First-principles data

| formula | space group | system | functional | remark | result | measured |
|---|---|---|---|---|---|---|
| (110) Al$_2$Co$_3$Mo surface | No. 123 | 3.9 Å film | DFT-PBEsol | doubtful | maximum site-projected spin moment 1.048 μB | - |
| SnCa$_4$Te$_5$ | No. 139 | Sr$_{\mathrm{Ca}}$ defect (site 1 of 2), 12.5% Sr | DFT-PBEsol | - | calculated largest E$_g$ near the Fermi energy 0.681 eV; calculated highest occupied to lowest unoccupied eigenvalue gap 0.681 eV | - |
| AgCu5P | P4/mmm | Te substituting for P, 1 in 4 | DFT (LDA) | doubtful: it includes the strain energy of another functional's geometry | substitution energy 1.68 eV | - |
| CoFe$_2$ | No. 139 | Ni$_{\mathrm{Co}}$ defect, 1 in 9 | DFT (r2SCAN) | - | substitution energy 0.46 eV | - |
| (010) AlWO$_4$ surface | No. 65 | 6.6 Å film | DFT-PBEsol | - | work function φ 5.30 eV | - |
| Hg$_2$K$_2$SO$_3$Cl$_4$ | No. 11 | neutral V$_{\mathrm{O}}$ defect (2-fold site), 24-atom cell, from the pure elements | DFT (LDA) | - | formation energy E$_f$ 2.73 eV | - |
| (101) GaZnHf$_4$ surface | No. 124 | 8.1 Å film | TASK | - | electronic density of states near the Fermi level (within about 0.2 eV) 0.823 states/eV per atom | - |
| AlIn$_8$ | - | (100) surface slab, about 10 Å thick | hybrid DFT (HSE06) | - | calculated band gap 0.00 eV | - |
| (100) CdBa$_2$P$_2$ surface | No. 36 | 8.9 Å film | optPBE-vdW | - | CBM depth below vacuum 2.95 eV | - |
| SnGe3Si10 | R3m | Sb substituting for Ge (site 2 of 3), 1 in 9 | optB88-vdW | - | electronic density of states near the Fermi level (within about 0.4 eV) 0.166 states/eV per atom | - |
| AlCu$_4$Ag$_2$ | No. 160 | Ni$_{\mathrm{Cu}}$ defect (site 3 of 4), 25% Ni | DFT (LDA) | doubtful | total magnetization of the cell 0.001 μB; maximum site-projected spin moment 0.001 μB | - |
| RuLi$_3$O$_4$ | No. 13 | F$_{\mathrm{O}}$ defect (next to 5 Li and 1 Ru), 1 in 16 | GW (G0W0 from r2SCAN) | - | calculated largest E$_g$ near the Fermi energy 1.759 eV; calculated highest occupied to lowest unoccupied eigenvalue gap 1.759 eV | - |
| (100) Ni$_7$Ge$_2$Si surface | No. 139 | 3.6 Å film | PET-OMat-S (machine-learned potential) | - | specific surface energy 1.67 J/m² | - |
| Pd$_2$PtLi | No. 65 | - | WC | - | electronic density of states near the Fermi level (within about 0.4 eV) 0.758 states/eV per atom | - |
| HgCuF$_5$ | No. 12 | Zn$_{\mathrm{Cu}}$ defect, 1 in 4 | DFT (r2SCAN) | doubtful: the moment doesn't fit the electron count, so bands are partly filled on this k-mesh | total magnetization of the cell 1.695 μB; maximum site-projected spin moment 1.104 μB | - |
| Ni$_3$Co$_3$ZrGe$_6$ | No. 157 | neutral V$_{\mathrm{Co}}$ defect, 39-atom cell | DFT (LDA) | - | electronic density of states near the Fermi level (within about 0.4 eV) 0.701 states/eV per atom | - |
| Al$_2$PbS$_4$ | No. 125 | - | hybrid DFT (HSE06) | - | formation energy per atom -1.05 eV/atom | - |
| Cu$_3$La$_3$Mg$_3$As$_5$P | No. 157 | - | DFT (r2SCAN) | - | formation energy per atom -1.03 eV/atom | - |
| NiCo$_3$Ti$_2$Si$_2$Ge$_2$ | No. 5 | - | vdW-DF3-opt2 | - | electronic density of states near the Fermi level (within about 0.4 eV) 0.751 states/eV per atom | - |
| GaSc$_3$O | No. 47 | - | SevenNet-l3i5 (machine-learned potential) | - | average volume per atom 17.0 A^3/atom | - |
| chalcopyrite MgGeAs$_2$ | - | Mo$_{\mathrm{Mg}}$ defect, 1 in 8 | hybrid DFT (HSE06) | doubtful | calculated largest E$_g$ near the Fermi energy 0.853 eV | - |
| BiSb$_3$SeTe$_5$ | No. 44 | - | DFT (r2SCAN) | doubtful: the cell and its end members may not have kept one structure | formation energy referenced to the Imm2 phases of Sb$_4$SeTe$_5$ and Bi$_4$SeTe$_5$ -2.540 meV per atom | - |
| 2H-CuYO$_2$ | - | In$_{\mathrm{Cu}}$ defect, 1 in 8 | hybrid DFT (HSE06) | - | calculated largest E$_g$ near the Fermi energy 1.944 eV; calculated highest occupied to lowest unoccupied eigenvalue gap 1.944 eV | undoped CuYO2 (phase not stated): optical gap = 3.5 eV |
| LaSrSi$_4$ | No. 119 | neutral Sr$_{\mathrm{i}}$ defect, 30-atom cell | hybrid DFT (HSE06) | - | electronic density of states near the Fermi level (within about 0.4 eV) 0.289 states/eV per atom | - |